Calculated properties

## diamond cubic elemental silicon in Fd-3m, no. 227, complex of a substitutional B atom and the vacancy, charge 0, spin 1/2, about Cs symmetry, nucleus: Si with 3 Si at 2.34 Å, with the most spin
PBEsol on HSE06 geometries results
atomic spin population (Voronoi partitioning): 0.377 electrons

## intermediate in the gas-phase formation of Ni(SiH2Cl)Cl(CO)3 from Ni(CO)3 and SiH2Cl2 via oxidative addition, singlet, containing both reactant and product bonds, off the reaction pathway
ωB97X-D3(BJ) results
molar entropy at 298 K and 1 bar referenced to the isolated reactants: -165.1 J/(mol K)
Hirshfeld charge of the first reactant fragment: 0.22 e

## self-trapped-hole peroxide state (q = +2) in a-In-Ga-Zn-O with In:Ga:Zn = 10:1:1, within a few Å of a VBM O site (initial bond lengths: O–Zn 1.87 Å, O–In 2.05 and 2.32 Å), E_F = E_CBM, vs. defect-free film
DFT (r2SCAN) results
remark: a learned potential made the glass; not checked against measurements, and a related check on crystals missed; one site in one model
E_form, charge state +2: 1.98 eV

## SiC in P63mc, S on Si's site at the single Shockley stacking fault (3,1) on (0001), 4H polytype, Zhdanov numbers counted towards the Si face, charge 0
r²SCAN (VASP) results
remark: not checked against measurements; a lower structure may be missing
segregation energy E_seg from a cubic site in the bulk to the site nearest the stacking-fault plane (negative values indicate attraction): -0.087 eV

## amorphous Ga-Zn-O with Ga:Zn = 1:2, Zn atom (neighbours O at 1.89, 1.95, 1.97 and 2.08 Å; nearest metal Ga at 3.04 Å; 4.85 Å from the defect) at an O vacancy (charge +1; the missing O was bonded to 2 Ga and 2 Zn; nearest metals Ga at 1.7 Å, Zn at 2.4 Å, Zn at 2.7 Å, Ga at 2.9 Å and Zn at 3.3 Å)
HSE06 on r²SCAN geometries results
remark: a learned potential made the glass; it may ionize in a larger cell; this form is never the stable one in HSE06
s-orbital spin population in the atom's PAW sphere: 0.003 electrons
p component of the local spin magnetization in the PAW sphere: 0.002 electrons
d-projected spin population within the atomic PAW sphere: 0.001 electrons

## TiCl4 adsorbed on bare β-Ga2O3(010), coverage 0.73 per nm², intact
ωB97M-V//r²SCAN+rVV10 results
remark: not checked against measurements; partly dissociated, with a bond stretched by over 18%; the surface is metastable, as it has a lower form; a bond of the surface opens
E_slab+ads − E_slab − E_ads,free: -3.47 eV

## copper (Cu) in Fm-3m, no. 225, interstitial O paired with Si substituting for Cu, 108-site supercell, pair separation 3.28 Å, 3 common host neighbors, O coordinated by 6 Cu
RPBE on rescaled r²SCAN geometries results
remark: not checked against measurements
binding energy E_b (positive values indicate an attractive interaction): -0.056 eV

## gas-phase reaction Co(MeCp)(chd) → Co(chd) + MeCp, chd: 1,3-cyclohexadiene
a collision-limit estimate on ωB97M(2)//PBE0-D3(BJ) results
remark: not checked against measurements; far from the other functionals; a ground state's spin is unsure
upper limit of log10 k∞ (k∞ in s⁻¹) at 200 °C: -47.5
upper limit of log10 k∞ (k∞ in s⁻¹) at 300 °C: -35.5
upper limit of log10 k∞ (k∞ in s⁻¹) at 400 °C: -27.0

## pyridine adsorbed on fluorinated bixbyite In2O3(111), with 3.4 bridging F per nm², adsorbed without dissociation, 0.56/nm²
r²SCAN+rVV10 results
adsorption-induced deformation energy of the surface: 0.24 eV
adsorbate distortion energy: 0.03 eV
adsorbate-surface interaction energy relative to the deformed fragments: -1.78 eV
E_ads,nl (nonlocal dispersion part of the adsorption energy): -0.45 eV

## single copper adatom on the (0001) surface of ruthenium with quarter-monolayer carbon coverage
RPBE results
remark: the same calculation in r2SCAN+rVV10 missed its lab check on metal adatoms; the added element's arrangement is assumed
adatom binding energy relative to the free atom (negative = bound): -2.628 eV

## monoclinic hafnium(IV) oxide, complex of an Al-for-Hf substitution and H at an interstitial site, charge -2, atom: O with 1 Al at 1.94 Å and 2 Hf at 2.01 to 2.06 Å, 1.9 Å from the defect
r²SCAN ΔSCF results
remark: such values missed their lab check
ΔE_B(O 1s) relative to the same site in the perfect lattice: -0.65 eV
O 1s core-level binding energy shift relative to the average over O sites in the perfect crystal: -0.90 eV
initial-state contribution to the O 1s core-level shift relative to the same site in the perfect crystal: -0.77 eV
final-state contribution to the O 1s core-level shift relative to the same site in the perfect crystal: 0.12 eV

## O-site F in amorphous In-Ga mixed oxide ([In]:[Ga] = 3:1)
DFT (r2SCAN) results
remark: a learned potential made the glass; not checked against measurements; some sites trap no further electrons; some of its traps are shallow in r2SCAN, and may ionise in a larger cell
SD of the (+1/-1) CTL over sites: 0.39 eV

## perovskite NiCaH3, DFT-r2SCAN optimised crystal structure
DFT-PBEsol results
Fermi velocity averaged over the Fermi surface: 7.27 ×10⁵ m/s

## aniline adsorbed on β-Si3N4(0001) with 6.0 NH2 and 6.0 NH per nm², adsorbed without dissociation, 0.67/nm²
RPA+rSE@PBEsol//r²SCAN+rVV10 results
remark: not checked against measurements
E_slab+ads − E_slab − E_ads,free: -0.60 eV

## reaction Ti(C2H5)CpCl2* + H* → TiCpCl2* + C2H6* on Al-terminated Al3Ti(110)
harmonic transition-state theory on optB88-vdW//rev-vdW-DF2 results
remark: the same calculation in rev-vdW-DF2 missed its lab check on barriers; a bond is so stretched that an adsorbate may be little more than its pieces; the barrier may be far too high, as the path may not begin at the reactant's lowest pose; the path may not begin at the reactant's pose
log10(k_f/s⁻¹) at 200 °C, per site at unit coverages: 3.0
log10(k_f/s⁻¹) at 300 °C, per site at unit coverages: 4.7
log10(k_f/s⁻¹) at 400 °C, per site at unit coverages: 6.0

## gas-phase dissociative ionization e⁻ + Ti(NMe2)2 → Ti(NMe2)⁺ + NMe2 + 2 e⁻
B2GP-PLYP-D3(BJ)//ωB97X-D3(BJ) results
remark: not checked against measurements; an electronic state is unsure
E_th (thermochemical, 0 K): 9.51 eV

## unpassivated clean InN(11-20) surface, reaction Zn (adatom) + In (top layer) → Zn (top layer) + In (adatom) (an adatom's exchange into the top layer), A = 1.40 nm² per surface cell
transition-state theory on r²SCAN+rVV10 results
remark: not checked against measurements
decadic logarithm of the kinetic constant for passing over the barrier, k in s⁻¹, at 400 °C: 3.6
decadic logarithm of the kinetic constant for passing over the barrier, k in s⁻¹, at 550 °C: 5.3
decadic logarithm of the kinetic constant for passing over the barrier, k in s⁻¹, at 700 °C: 6.4

## oxygen vacancy (V_O) in amorphous indium gallium zinc oxide with In:Ga:Zn = 2:1:1, sample #5, 171 atoms
HISS + transition-state theory with r²SCAN prefactors results
remark: a learned potential made the glass; not checked against measurements
activation energy E_a for diffusion of the defect with charge +2 between 100 and 400 °C: 1.66 eV
log10 of the Arrhenius prefactor of the diffusivity in cm²/s for charge +2 between 100 and 400 °C: -1.2

## Ir4/Ir(111), unreacted with the surface
RPBE results
remark: the same calculation in r2SCAN+rVV10 missed its lab check; a larger cell may hold a lower, longer shape
energy of the heaped or upright form less the flat-lying form: 0.17 eV

## gas-phase dissociative ionization e⁻ + Si(NH2)(OMe) → Si(OMe) + NH2⁺ + 2 e⁻
r²SCAN-D4//ωB97X-D3(BJ) results
remark: not checked against measurements
E_th (thermochemical, 0 K): 15.34 eV

## hydroxylated α-cristobalite SiO2(101) surface with a single-silanol density of 4.9 OH/nm², etch step (*O)3Si(OH) + HF(g) → (*O)2SiF(OH) + *OH (HF breaking the Si-O back bond), surface area of 1.63 nm² per cell
transition-state theory on HSE06-D3(BJ)//r²SCAN+rVV10 results
remark: r2SCAN+rVV10 missed its lab check on barriers; a higher saddle may lie on the way
log10(rate/s⁻¹) per free site, from the gas at 1 Torr and 250 °C: -5.1
log10(rate/s⁻¹) per free site, from the gas at 1 Torr and 600 °C: -2.2
log10 k_ads→TS (s⁻¹) at 25 °C, adsorbed state as reactant: -10.8
log10 k_ads→TS (s⁻¹) at 250 °C, adsorbed state as reactant: -0.8
log10 k_ads→TS (s⁻¹) at 600 °C, adsorbed state as reactant: 4.5

## gas-phase reaction [Sn(OH)2]2 → 2 Sn(OH)2
r²SCAN-D4//PBE0-D3(BJ) results
remark: not checked against measurements
enthalpy change of dissociation at 298 K: 156.0 kJ mol⁻¹

## the gas-phase dissociative electron attachment e⁻ + BF(OH2) → B(OH2)⁻ (as loosely held pieces) + F
CCSD(T)//ωB97X-D3(BJ) results
remark: not checked against measurements; the neutral has a lower form
E_th (thermochemical, 0 K): 1.95 eV

## Sr-on-Pb substitution at the (101) wall between head-to-tail 90° domains in tetragonal PbTiO3, charge: 0, defect position (nonpolar parent cell): (0, 0, 0), domain-wall area per defect: 89 Å²
PBEsol on r²SCAN+rVV10 geometries results
remark: not checked against measurements
domain-wall binding energy of the defect (positive = bound): 0.024 eV
absolute energy difference between the two domains: 0.000 eV